DFT results

With r²SCAN, we obtain for Ni2Ru4Lu5Y (I4/mmm) (at p = 4.5 GPa) a density of states within about 0.4 eV of the Fermi level of 0.459 states/eV per atom. With mBEEF, we obtain for Pd11Mn (Immm) (magnetic ordering: ferromagnetic) a density of states within about 0.4 eV of the Fermi level of 1.045 states/eV per atom, a spin polarisation near the Fermi level of -22.40 % and a largest spin moment on one atom of 4.194 μB. With optB88-vdW, we obtain for VTaSi6C8 (Pm) (uniaxial ε_[100] = +3%, ε⊥ = 0) a density of states within about 0.4 eV of the Fermi level of 0.242 states/eV per atom, a spin polarisation near the Fermi level of 5.09 % and a largest spin moment on one atom of 0.612 μB. Calculations on Nb7TaN4 (P3m1) with r2SCAN+SOC yield a density of states within about 0.4 eV of the Fermi level of 0.434 states/eV per atom. Calculations on Cr2P (dichromium phosphide) (Fm-3m) with OFR2 yield a density of states within about 0.4 eV of the Fermi level of 1.093 states/eV per atom, a spin polarisation near the Fermi level of 59.31 % and a largest spin moment on one atom of 1.856 μB. Calculations on Pt6MnLi5 (Immm) with PBEsol (remark: not the ground state) yield a density of states within about 0.4 eV of the Fermi level of 0.489 states/eV per atom, a spin polarisation near the Fermi level of 18.68 %, a shear modulus (Hill average) of 52.59 GPa, a Young's modulus (Hill average) of 137.2 GPa, a largest spin moment on one atom of 3.421 μB and a Poisson's ratio (Hill average) of 0.304. Calculations on Mn2ScCaGe2 (P-3m1) (120-degree spiral spin configuration) with PBEsol yield a density of states within about 0.4 eV of the Fermi level of 0.835 states/eV per atom, a largest spin moment on one atom of 3.020 μB and an energy relative to the parallel start of 32.75 meV per Mn atom. Calculations on MnCrSc2CSi2 (Cm) (Cm-ordered, unlike-pair fraction 100%) with v2-sregTM (remark: doubtful) yield a density of states within about 0.4 eV of the Fermi level of 0.549 states/eV per atom, a spin polarisation near the Fermi level of -3.62 % and a largest spin moment on one atom of 1.583 μB. With r²SCAN, we obtain for Au4YLa3Si4 (C2/m) a density of states within about 0.4 eV of the Fermi level of 0.448 states/eV per atom. With LDA, we obtain for NbW3S4Se4 (P-6m2) a density of states within about 0.4 eV of the Fermi level of 0.228 states/eV per atom. With OFR2, we obtain for Ag2Ir2Ca3SrN2 (Fmmm) a density of states within about 0.4 eV of the Fermi level of 0.381 states/eV per atom. With LDA, we obtain for Mn6CrTa5 (Immm) a density of states within about 0.4 eV of the Fermi level of 0.820 states/eV per atom. With optB88-vdW, we obtain for Ga3ZnAu2 (P4_2/mcm) a density of states within about 0.4 eV of the Fermi level of 0.329 states/eV per atom. Calculations on GaCoFeV (P4_222) with PBEsol yield a density of states within about 0.4 eV of the Fermi level of 0.844 states/eV per atom, a spin polarisation near the Fermi level of 29.81 % and a largest spin moment on one atom of 0.811 μB. Calculations on AgPS (Pnma) (under +1.5% shear between [010] and [100]) with PBEsol yield a density of states within about 0.4 eV of the Fermi level of 0.070 states/eV per atom, an energy relative to the unstrained cell of 0.100 meV/atom and a shear stress of 0.110 GPa. Calculations on Ti4CoCu8Al3 (P4/mmm) (at 8 GPa) with HLE17 yield a density of states within about 0.4 eV of the Fermi level of 0.569 states/eV per atom, a spin polarisation near the Fermi level of 0.30 % and a largest spin moment on one atom of 1.617 μB. Calculations on Mo3TiSi2C6 (P3m1) with BEEF-vdW (remark: doubtful: the average over energy may be far from the value at the Fermi level itself, and can even change the other way) yield a density of states within about 0.4 eV of the Fermi level of 0.451 states/eV per atom. Calculations on Ni2Ru2CoRh (Cm) (at p = 16 GPa) with HSE06 (remark: doubtful: the cell isn't fully relaxed) yield a density of states within about 0.4 eV of the Fermi level of 0.516 states/eV per atom, a spin polarisation near the Fermi level of 5.60 % and a largest spin moment on one atom of 2.223 μB. Calculations on BiLa2Te (Pmmn) with HSEsol yield a density of states within about 0.4 eV of the Fermi level of 0.410 states/eV per atom. With rev-vdW-DF2, we obtain for TaSn3Te8 (P-3m1) a density of states within about 0.4 eV of the Fermi level of 0.629 states/eV per atom. Calculations on MoTa2Si2C5 (P3m1) (P3m1-ordered, unlike-pair fraction 36%) with rMS-RPBEl yield a density of states within about 0.4 eV of the Fermi level of 0.397 states/eV per atom. With LDA, we obtain for Au9MnHf2 (P4/mmm) a density of states within about 0.4 eV of the Fermi level of 0.848 states/eV per atom, a spin polarisation near the Fermi level of -19.35 % and a largest spin moment on one atom of 4.212 μB. With PBEsol, we obtain for FeNi7B4 (Cmm2) a density of states within about 0.4 eV of the Fermi level of 0.704 states/eV per atom, a spin polarisation near the Fermi level of -10.88 %, a shear modulus (Hill average) of 115.5 GPa, a Young's modulus (Hill average) of 303.9 GPa, a largest spin moment on one atom of 1.630 μB and a Poisson's ratio (Hill average) of 0.316. Calculations on h-ferrosoferric oxide (Cmcm) (at p = 10 GPa) with r²SCAN (remark: not the ground state) yield a density of states within about 0.4 eV of the Fermi level of 0.321 states/eV per atom, a spin polarisation near the Fermi level of -86.21 % and a largest spin moment on one atom of 4.038 μB. When Fe3O4 (Fd-3m) at ambient pressure is measured, the ordered moment is 3.6 μB (single crystal, for Fe, 298 K, B (octahedral) site, possibly 1.2% Ti, room temperature uncertain).